HSE06+D3(BJ) predicts that a sheet of MoTa₂S₅Se in Cm, No. 8 (1L nanosheet) (remark: doubtful: it includes the strain energy of another functional's geometry) has a formation energy per atom of -1.0 eV/atom. LDA gives Bi₂PtCs₂ in Cmcm, No. 63 (remark: doubtful: it includes the strain energy of another functional's geometry) a formation energy per atom of -0.4 eV/atom. r2SCAN+D3(BJ) gives Mg₂BaP₂O₈ in R3̄, No. 148 (remark: doubtful: it includes the strain energy of another functional's geometry) a formation energy per atom of -3.1 eV/atom. PBEsol predicts that MnSc₂C₂ in C2/m, No. 12 has a formation energy per atom of -0.5 eV/atom. optB88-vdW predicts that ordered CaAl₁.₅Ga₂.₅ in C222, No. 21 (remark: doubtful: it includes the strain energy of another functional's geometry) has a formation energy per atom of -0.4 eV/atom. mBEEF predicts that Al₂CuSe₃I in Cm, No. 8 (remark: doubtful: it includes the strain energy of another functional's geometry) has a formation energy per atom of -0.8 eV/atom. r²SCAN gives TiNiP in Pnma a formation energy per atom of -1.1 eV/atom. r²SCAN gives AlFeCrW in F4̄3m, No. 216 a formation energy per atom of 0.1 eV/atom. rev-vdW-DF2 predicts that Al₃In₃SeSTe₄ in Cm, No. 8 has a formation energy per atom of -0.4 eV/atom. PET-OMAD-S (machine-learned potential) gives In₁₀N₂As₅PSb₂ in Pm, No. 6 a formation energy per atom of 0.0 eV/atom. PBEsol predicts that PtSeTe in P2₁/m, No. 11 has a formation energy per atom of -0.4 eV/atom. HSE06 gives TlNaO₂ in I4₁/amd, No. 141 (remark: doubtful: it includes the strain energy of another functional's geometry) a formation energy per atom of -1.0 eV/atom. rev-vdW-DF2 gives LaIrRhAs2 in P4/nmm (remark: doubtful: it includes the strain energy of another functional's geometry) a formation energy per atom of -0.8 eV/atom. HSE06 predicts that SrPbBa₂O₄ in Cmmm, No. 65 has a formation energy per atom of -2.2 eV/atom. mBEEF predicts that HfNbCSn in P6₃mc, No. 186 (remark: doubtful: it includes the strain energy of another functional's geometry) has a formation energy per atom of -0.7 eV/atom. HSE06 gives NaRb₂P in P6₃/mmc, No. 194 (remark: doubtful: it includes the strain energy of another functional's geometry) a formation energy per atom of -0.2 eV/atom. LDA predicts that Cs2CdGeS3O in P1 (remark: doubtful: it includes the strain energy of another functional's geometry) has a formation energy per atom of -1.1 eV/atom. PBEsol predicts that Cs3RbBi4H4 in P1 has a formation energy per atom of -0.2 eV/atom. r²SCAN gives Mo₂W₂NbS₁₀ in Cm, No. 8 (remark: doubtful: it includes the strain energy of another functional's geometry) a formation energy per atom of -1.0 eV/atom. LAK gives ordered NbAs₀.₅P₀.₅ in Cm, No. 8 (remark: doubtful: it includes the strain energy of another functional's geometry) a formation energy per atom of -0.9 eV/atom. PBEsol gives VNb₃Ta₂Ge₄ in Amm2, No. 38 a formation energy per atom of -0.4 eV/atom. WC predicts that Cu₂PdY₃ in P4/mmm, No. 123 (remark: doubtful: it includes the strain energy of another functional's geometry) has a formation energy per atom of -0.4 eV/atom. PBEsol predicts that Al₄Ga₂La in Cmmm, No. 65 has a formation energy per atom of -0.3 eV/atom. PET-OMat-S (machine-learned potential) predicts that Pd4Se3S5 in P3m1 (remark: doubtful: it includes the strain energy of another functional's geometry) has a formation energy per atom of -0.2 eV/atom.